First-principles data

At the r2SCAN+rVV10 level, RbLaCl4 (space group Pnma) shows an energy above hull of 0.0 meV/atom, a cohesive energy of 4.43 eV/atom and a density of 3.71 g/cm³.

At the r²SCAN level, Sr3BiRhO6 (space group R-3c) shows an energy above hull of 0.0 meV/atom, a cohesive energy of 4.96 eV/atom, a density of 6.92 g/cm³ and a formation energy with spin-orbit coupling of -2.183 eV/atom.